Calculated properties

rhombohedral Ca2SrTeO6 (space group R-3) was studied in r2SCAN+SOC, where its spin-splitting energy ΔE (VB) equals 0.00 meV, its spin-splitting parameter α of the valence band equals 0.00 eV Å, its spin splitting Δ_CB equals 0.00 meV and its spin-splitting strength α in the conduction band equals 0.00 eV Å.
rhombohedral Rh-Au-Bi compound RhAuBi6 (space group R-3) was studied in r2SCAN+rVV10, where its spectral width of the indefinite-permittivity range equals 0.00 eV and its average interband dielectric loss factor ε″ over the 800–2500 nm band equals 71.
orthorhombic copper magnesium platinum oxide CuMgPt2O6 (space group Cmmm) was studied in DFT-r2SCAN, where its elastic constant C44 equals 18.0 GPa, its elastic constant C55 equals 57.9 GPa and its elastic constant C66 equals 76.0 GPa.
monoclinic K2(H2O2)(C2O4) (space group C2/c) was studied in DFT-r2SCAN, where its effective mass of electrons equals 8.20 m0.
Pd3CuZn (space group Cmcm) was studied in DFT-r2SCAN, where its imaginary part of the interband dielectric function at 0.5 eV equals 46, its imaginary part of the interband dielectric function at 0.75 eV equals 39, its imaginary part of the interband dielectric function at 1 eV equals 34, its imaginary part of the interband dielectric function at 1.25 eV equals 27, its imaginary part of the interband dielectric function at 1.5 eV equals 24 and its imaginary part of the interband dielectric function at 2 eV equals 16.
Within r2SCAN+rVV10, cubic TmLiFr2At6 (space group Fm-3m) is found to have an electron DOS effective mass of 4.6 m0, an effective DOS N_c (T = 300 K) of 2.5e+20 cm⁻³, an E_CB2 − E_CB1 of 0.00 eV, an effective hole mass of 1.0 m0, a hole DOS effective mass of 4.1 m0 and a 300 K effective density of valence-band states N_V of 2.1e+20 cm⁻³.
Within DFT-r2SCAN, ZnMnPa2O8 (space group C2) is found to have a Pa 5f PDOS per atom integrated over occupied states of 1.4, an occupied Pa 5f band center relative to the valence band maximum of -2.05 eV, an O 2p PDOS per atom integrated over occupied states of 4.7 and an occupied O 2p band center relative to the valence band maximum of -2.50 eV.
Within DFT-r2SCAN, Ca3AlN3 (space group P21/c) is found to have a r²SCAN bandgap excluding SOC of 3.10 eV.